{"compound": "monoclinic zirconium dioxide", "space_group": "P2₁/c, no. 14", "system": "chlorine substituting for oxygen, charge 0, spin 1/2, on the O site with 3 Zr at a mean 2.09 Å, about C1 symmetry", "method": "r2SCAN on HSE06 geometries", "net unpaired spin on all chlorine atoms combined [electrons]": 0.01, "net unpaired spin on all oxygen atoms combined [electrons]": 0.28, "net unpaired spin on all zirconium atoms combined [electrons]": 0.70}